According to r2SCAN+U + spin-orbit coupling, electron carriers in rhombohedral Ca3CoScO6 (space group R-3c) (remark: The electrons are so heavy that they may hop rather than move in bands, which the calculation assumes) has a S (600 K, doping 1e+18 cm⁻³) of -880 μV/K, a S (600 K, doping 1e+19 cm⁻³) of -681 μV/K, a S (600 K, doping 1e+20 cm⁻³) of -482 μV/K and a S (600 K, doping 1e+21 cm⁻³) of -283 μV/K.

According to r2SCAN+rVV10, rhombohedral PtSn3S8 (space group R-3m) (at T = 600 K) has a median heat-carrier speed in the most thermally conductive direction of 2.7 km s⁻¹ and a τ_median of heat carriers along the axis of largest κ of 11 ps.

According to DFT-r2SCAN, tetragonal Sm4Si2O7S3 (space group I4_1/amd) (at T = 300 K) has a lattice thermal conductivity along the a axis within a single 100 nm grain of 1.3 W m-1 K-1, an intragrain lattice thermal conductivity along b for a grain size of 100 nm of 1.3 W m-1 K-1 and a c-axis κph within one 100 nm crystallite of 1.0 W m-1 K-1.

According to DFT-HSE06, the Sr 3d5/2 core level of pseudowollastonite-type SrGeO3 (space group C2/c) has an EB measured from E_VBM of 129.14 eV.

According to r2SCAN+U, tetragonal NiGeTaO6 (space group P4_2nm) (remark: without LO-TO splitting) has a highest-frequency Γ mode without LO–TO splitting of 843 cm^-1.

According to DFT-r2SCAN, monoclinic CsSc5S8 (space group C2/m) has a one-dimensional rms displacement of Cs atoms at 0 K of 0.052 angstrom, a one-dimensional rms displacement of Sc atoms at 0 K of 0.047 angstrom and a one-dimensional rms displacement of S atoms at 0 K of 0.051 angstrom.

According to DFT-r2SCAN, cubic Ti3WN4 (space group Pm-3m) has a Fermi-level DOS including spin-orbit effects of 0.49 per eV per atom and an atomization energy per atom with SOC of 6.52 eV atom⁻¹.

At the DFT-r2SCAN level, tetragonal MgAgAu2 (space group I4/mmm) shows a ħω_max of 28 meV.

At the HSE06 + spin-orbit coupling level, p-type carriers in tetragonal ordered Sn0.5Ge0.5O2 (space group I4_1md) shows a S (600 K, doping 1e+18 cm⁻³) of 637 μV/K, a S (600 K, doping 1e+19 cm⁻³) of 439 μV/K, a S (600 K, doping 1e+20 cm⁻³) of 247 μV/K and a S (600 K, doping 1e+21 cm⁻³) of 96 μV/K.

According to DFT-r2SCAN, Ta3AlC2 (space group P63/mmc) has a first moment of the normalized phonon density of states of 339 cm^-1, a Debye temperature from the first moment of the phonon density of states of 650 K, a largest phonon band gap of 239 cm^-1, a zero-point energy (ZPE) of 63.0 meV/atom and a heat capacity per unit mass at constant volume and 298 K of 0.196 J/g·K.

According to DFT-r2SCAN, In2SiO5 (space group Pnnm) (at 300 K) has a phononic part of the thermal conductivity of 6.4 W m-1 K-1, a lattice thermal conductivity κ_pure of isotopically pure material of 6.4 W m-1 K-1, a lattice thermal conductivity at a crystallite size of 100 nm of 3.8 W m-1 K-1, a thermal diffusivity α (lattice only) of 3.1 mm²/s, a heat capacity at constant volume (Cv) of 2.06 MJ/(m³ K) and a heat-capacity-weighted anharmonic linewidth (% of frequency) of 1.6.

According to DFT-r2SCAN, rhombohedral SrBiO3 (space group R-3) has an ε∞ of 6.82, an ε0 − ε∞ of 34.9, an optical index n of 2.61, a double refraction of 0.173, a normal-incidence reflectance below the band gap of 0.199 and an electronic contribution to the polarizability of 12.3 Å³ per formula unit.

At the DFT-r2SCAN level, hexagonal IrAl3 (space group P6_3/mmc) (at T = 300 K) (remark: metallic, and in good metals electrons carry most of the heat; the lattice part leaves out scattering by electrons, so may be too high) shows an electronic thermal conductivity LσT at 300 K (Wiedemann–Franz) of 28 W m-1 K-1, a κL,a of 5.0 W m-1 K-1, a κ_lat (b axis) of 5.0 W m-1 K-1 and a lattice thermal conductivity along [001] of 5.6 W m-1 K-1.

According to DFT-HSE06, monoclinic Li2B6O9F2 (space group Cc) has an ε∞ of 2.22, an optical index n of 1.49, a double refraction of 0.062, a normal-incidence reflectance below the band gap of 0.039 and an electronic contribution to the polarizability of 13.5 Å³ per formula unit.

According to r2SCAN+rVV10, orthorhombic Cs2Ag2ZrTe4 (space group C222) (at T = 300 K) has a lattice thermal conductivity along the a axis within a single 100 nm grain of 0.59 W m-1 K-1, an intragrain lattice thermal conductivity along b for a grain size of 100 nm of 0.42 W m-1 K-1 and a c-axis κph within one 100 nm crystallite of 0.56 W m-1 K-1.

According to DFT-HSE06, spinel CoRh2S4 has an ε∞ of 12.2, an optical index n of 3.49, a double refraction of 0.000, a normal-incidence reflectance below the band gap of 0.308 and an electronic contribution to the polarizability of 22.3 Å³ per formula unit.